Formula & Symmetry & Method & Compression modulus [GPa] \\
\hline
CaAg$_{2}$Ga & R$\bar{3}$m & hybrid DFT (HSE06) & 41 \\
NaGeSb & R3m & DFT (LDA) & 33 \\
Sr$_{3}$Ca$_{3}$PbS$_{8}$ & R$\bar{3}$m & DFT (PBEsol) & 48 \\
ZrTiGe & P4/nmm & DFT (PBEsol) & 139 \\
HgMgZnS3 & Cm & MACE-MPA-0 (machine-learned potential) & 57 \\
ordered ZrS$_{1.75}$Te$_{0.25}$ & R3m & hybrid DFT (HSE06) & 42 \\
CsLaTe$_{2}$ & R$\bar{3}$m & DFT (PBEsol) & 27 \\
GeGaAsSe & P3m1 & PET-OMAD-S+D3(BJ) (machine-learned potential) & 42 \\